DFT results

1. tetragonal BaBi2Pd4 (P4_2/mnm), Sn-for-Bi substitution, 1-in-8 replacement: PBEsol average DOS within approximately ±0.4 eV of the Fermi level 0.560 states/eV per atom
2. trigonal Ba3Hf2MoO9 (P-3m1): r2SCAN average DOS within approximately ±0.4 eV of the Fermi level 0.190 states/eV per atom, spin polarization P close to the Fermi level 99.86 %, maximum spin magnetic moment on a single atom 1.227 μ_B
3. PbSi5Ge6 (P3m1): LDA average DOS within approximately ±0.4 eV of the Fermi level 0.170 states/eV per atom
4. monoclinic BrPoRh (C2/m), two-dimensional crystal, 1 ML: BEEF-vdW calculated Eg (direct) 1.061 eV
5. trigonal Al4As3In2Sb3 (P3m1), neutral antisite Al on the Sb sublattice (site 2 of 3), simulation box of 48 atoms: r2SCAN (remark: doubtful) total magnetization of the cell 0.211 μ_B, maximum spin magnetic moment on a single atom 0.019 μ_B
6. tetragonal LaNbOP (P4/nmm), S-for-O substitution, 1-in-8 replacement: HSE06 average DOS within approximately ±0.4 eV of the Fermi level 0.266 states/eV per atom
7. tetragonal C3W4 (I4/mmm), neutral missing C atom (site 2 of 2), simulation box of 35 atoms: TASK average DOS within approximately ±0.4 eV of the Fermi level 0.380 states/eV per atom
8. cubic In2NSc6 (111) surface (Fm-3m), t_film = 5.1 Å: HSE06 calculated electronic band gap 0.00 eV
9. Ca3Al2O6 (I4/mmm), Se substituting for O (next to 1 Al), 1 in 30: HSE06 (remark: doubtful: it includes the strain energy of another functional's geometry) substitution energy 4.24 eV
10. KAg2SbSe4 (I-42m), (100) surface, 10.5 Å film: HSE06 ionization potential 5.58 eV
11. monoclinic I6LuSb (C2), two-dimensional crystal, 1 ML: MACE-MPA-0+D3(BJ) (machine-learned potential) heat of formation -1.15 eV/atom
12. tetragonal Ga3Ir4Mn (I4/mmm), Mg-for-Mn substitution, 1-in-4 replacement: PET-OMat-S (machine-learned potential) substitution energy -0.70 eV
13. Ba2MgAu6Si (R-3m), (10-10) surface, 7.8 Å film: HSEsol E_vac − EF 3.58 eV
14. monoclinic Ge4Pt2Ta3Zr (Cm): HSE06 average DOS within approximately ±0.4 eV of the Fermi level 0.281 states/eV per atom
15. tetragonal HfSi2Zr (110) surface (P4/mmm), t_film = 10.6 Å: PET-OMAD-S (machine-learned potential) γ_surf 1.21 J/m2
16. orthorhombic Ga2YZn4 (110) surface (Cmmm), t_film = 3.9 Å: LDA (remark: doubtful) E_vac − EF 4.21 eV
17. monoclinic PdPtSe4 (C2/m), two-dimensional crystal, 1 ML: LDA E_vac − E_CBM 5.02 eV
18. CdI2-type Br2V (P-3m1), two-dimensional crystal, 4-layer: LAK (remark: not the ground state) ionization potential 5.36 eV
19. H2MnOCl2 (Pnma), N substituting for O, 1 in 8: PBEsol substitution energy 3.06 eV
20. tetragonal AgAlTe2 (I-42d): PBE0 calculated electronic band gap 2.70 eV [experiment: band gap 2.27 eV (chalcopyrite, 300 K)]
21. cubic CdF6Hf (001) surface (Fm-3m), t_film = 8.4 Å: r2SCAN+D3(BJ)-ATM γ_surf 0.35 J/m2
22. AlGa2Zr6, (10-10) slab, with a thickness of about 13 Å, orientation given in the ordered crystal's own axes: r2SCAN E_vac − EF 3.69 eV
23. monoclinic Al5InN5P (Cm), neutral missing N atom (site 4 of 5), supercell size: 36 atoms, reference: pure elements: r2SCAN+SOC E_form 2.85 eV
24. trigonal CrO6OsTl (11-20) surface (P312), t_film = 10.2 Å: PBEsol average nearest-neighbor distance 1.877 angstrom, film thickness (nucleus to nucleus) 10.28 angstrom, closest atom–atom distance 1.561 angstrom